Simulation summary

- OH-terminated m-HfO2(-111) (terminal OH: 2.3 nm⁻², bridging OH: 2.3 nm⁻²), surface Hf atom (bonded to 6 O, and to S of the adsorbate; 1.8 Å below the adsorbate-free surface's top heavy atom) beside intact adsorbed MeSH, surface coverage 0.76 nm⁻²: r2SCAN+rVV10 distance from Hf to its nearest bonded O neighbour 2.05 Å, largest bond length d(Hf–O) 2.24 Å, length of the Hf-S bond to the adsorbed species 2.80 Å